At the rVV10 level, hafnium tungstate (P-3m1) (+1.6% (0001) biaxial strain) (remark: doubtful: it relaxed to a cell whose proportions differ from the given one's by over 8%) shows a calculated smallest direct gap of 3.683 eV.
At the GGA-PBEsol level, Ba2CdB2O6 (C2/m) (+3% uniaxial strain along [010], other dimensions held) shows a calculated band gap of 3.21 eV.